r2SCAN+rVV10 run on hafnium gallium nitride (Hf2GaN) in P63/mmc, hexagonal finished: density = 12.00 g/cm³, energy above competing phases = 49 meV/atom, cohesive energy = 6.57 eV/atom, states at Fermi level = 0.28 per eV per atom
r2SCAN+rVV10 run on AgReO4 in I41/a, (213) surface finished: surface energy = 0.45 J/m²
HSE06+D3 run on Ag2CdSiTe3S in P1, triclinic finished: formation energy = -0.26 eV per atom
r2SCAN, from the elastic constants run on chalcopyrite ZnSnP2 in I-42d finished: longitudinal sound speed of a polycrystal = 5.35 km/s, shear sound speed of a polycrystal = 3.10 km/s, Debye temperature from the elastic constants = 359 K [experiment: Debye temperature 352 K (chalcopyrite)]
r²SCAN run on (10-10) Zn2TiON2 surface in P63mc, hexagonal finished: ionization potential = 5.24 eV
the bands' velocities (r2SCAN, with PBEsol's spin-orbit correction) run on AuGeTe in Pmn21 finished: plasma energy in r2SCAN, with any correction for spin-orbit coupling = 3.52 eV
r2SCAN+U run on CrTiO4(SO4) in P1, triclinic finished: bulk modulus = 34 GPa
Boltzmann equation in the hybrid HSE06 run on calcium ferrite-type CaAl2O4 in Pnma, orthorhombic finished: share of the lattice thermal conductivity that is tunnelling between modes at 300 K by the Boltzmann equation in HSE06 = 6.00 %, ratio of the best direction's lattice thermal conductivity to the worst's at 300 K by the Boltzmann equation in HSE06 = 2.32, lattice thermal conductivity in its worst direction at 300 K by the Boltzmann equation in HSE06 = 9.24 W/(m K), mean width of the phonons, as a share of their frequency, at 300 K by the Boltzmann equation in HSE06 = 1.10 %, mean lattice thermal conductivity at 300 K by the Boltzmann equation in HSE06 = 13.58 W/(m K), mean lattice thermal conductivity in HSE06 at 300 K in grains of 20 nm = 6.87 W/(m K)
HSE06 run on calcium molybdenum nitride (CaMoN3) in C2/m, monoclinic finished: lattice thermal conductivity along a at 300 K by the Boltzmann equation in HSE06 = 4.87 W/(m K), lattice thermal conductivity along b at 300 K by the Boltzmann equation in HSE06 = 9.60 W/(m K), lattice thermal conductivity along c at 300 K by the Boltzmann equation in HSE06 = 6.87 W/(m K), free path beyond which half of the heat is carried at 300 K by the Boltzmann equation in HSE06 = 26.9 nm, mean lattice thermal conductivity with one isotope of each element at 300 K by the Boltzmann equation in HSE06 = 7.15 W/(m K), share of the heat-carrying phonons' scattering that is by four-phonon collisions at 300 K by the Boltzmann equation in HSE06 = 8.0 %
r²SCAN run on CuAlSiSe4 in I-4, tetragonal, temperature: 300 finished: lattice thermal conductivity along c at 300 K by the Boltzmann equation in r2SCAN = 7.21 W/(m K)
HSE06 with spin-orbit coupling where it matters, averaged at 300 K, over all directions run on zinc indium tin phosphide (ZnIn2SnP4) in I-42m, tetragonal, carriers: holes finished: mean hole mass in HSE06 = 0.52 mₑ
r²SCAN run on (211) bcc tantalum surface finished: surface energy = 2.94 J/m² [experiment: Ta (bcc, Im-3m): mean surface energy 2.8 J/m²]